r2SCAN run on Mg2GaPN4 in Pmn21, (110) surface, ending in Ga over N, from the bulk band edges finished: electron affinity = 1.34 eV
r2SCAN run on trigonal yttrium oxide fluoride, (01-12) facet, outermost layer OF, subsurface Y, from the bulk band edges finished: electron affinity = 1.33 eV
HSE06 run on SnGe2Si in I-42d, (110) surface, ending in Ge over SnSi, from the bulk band edges finished: electron affinity = 3.83 eV
HSE06 run on OsCa3LiO6 in No. 167, (10-11) facet, outermost layer a half layer of LiCa, subsurface O, from the bulk band edges finished: electron affinity = 2.14 eV
HSE06 run on Sn5MgTe6 in No. 12, (131) facet, outermost layer Te, subsurface MgSn5Te4, from the bulk band edges finished: electron affinity = 3.70 eV
HSE06 run on Ba4P2O in No. 64, (110) facet, outermost layer Ba, subsurface Ba and P, from the bulk band edges finished: electron affinity = 1.01 eV
HSE06 run on MgP2 in P43212, (100) surface, ending in P over P and Mg, from the bulk band edges finished: electron affinity = 3.25 eV
r2SCAN run on ScVPt2Sn2 in Pmn21, (001) surface, ending in half a plane of Pt over Pt, from the bulk band edges finished: electron affinity = 4.04 eV
r2SCAN+rVV10 run on MgGeSb2 in No. 122, (001) facet, outermost layer a half layer of Sb, subsurface MgGe, from the bulk band edges finished: electron affinity = 4.13 eV
HSE06 run on Rb2Se3 in No. 36, (110) facet, outermost layer Rb, subsurface Se and Se, from the bulk band edges finished: electron affinity = 2.87 eV
HSE06 run on IrMn2Ba3O9 in No. 166, (10-14) facet, outermost layer a half layer of O, subsurface Ba, from the bulk band edges finished: electron affinity = 3.54 eV
r2SCAN run on CaSe2O5 in Pbca, (001) surface, ending in O over O, from the bulk band edges finished: electron affinity = 2.65 eV
r2SCAN run on α-sodium monouranate, (110) facet, outermost layer Na, subsurface O, from the bulk band edges finished: electron affinity = 2.87 eV
HSE06 run on ZrIn2F6 in No. 12, (110) facet, outermost layer In, subsurface F, from the bulk band edges finished: electron affinity = 2.52 eV
HSE06 run on Cd5ZnO6 in C2/m, (131) surface, ending in Cd5ZnO6 over Cd5ZnO6, from the bulk band edges finished: electron affinity = 4.43 eV
HSE06 run on spinel magnesium scandium selenide, (100) facet, outermost layer a half layer of Mg, subsurface 2 Se, from the bulk band edges finished: electron affinity = 4.09 eV